First-principles data

[DFT-PBEsol] tetragonal Cs2LiAgBr4 (P4mm, No. 99): E_onset (α = 10 μm⁻¹) = 3.924 eV, reflectance at 589 nm = 11.06 %, index of refraction n for 589 nm light = 1.996, extinction coefficient at 589 nm = 0.000, index of refraction n for 193 nm light = 2.444, extinction coefficient at 193 nm = 1.077
[DFT-PBEsol] monoclinic B8As3P5 (Cm, No. 8): ΔEf = -0.27 eV atom⁻¹
[hybrid DFT (HSE06)] tetragonal Nb4ZnSi (P4/mcc, No. 124), (101) surface, 3.9 Å film: electronic DOS in a window of about ±0.2 eV centered on the Fermi energy = 0.461 states/eV per atom
[r2SCAN+rVV10] rhombohedral Ti9GeTe17 (R3m, No. 160): unit-cell edge length a = 11.33 Å, c-axis length = 19.56 Å
[DFT-PBEsol] hexagonal Zr4GaPN2 (P-6m2, No. 187): ΔEf = -1.46 eV atom⁻¹
[AM05] rhombohedral La2RhSe (R-3m, No. 166), (11-20) surface, 8.2 Å film: electronic DOS in a window of about ±0.2 eV centered on the Fermi energy = 0.697 states/eV per atom
[DFT-PBEsol] tetragonal Ti2VSn (P4/mmm, No. 123), (110) surface, 7.0 Å film: E_vac − EF = 4.51 eV
[hybrid DFT (HSE06)] rhombohedral SrNiCu2Ga4 (R-3m, No. 166) (remark: doubtful: it includes the strain energy of another functional's geometry): ΔEf = -0.31 eV atom⁻¹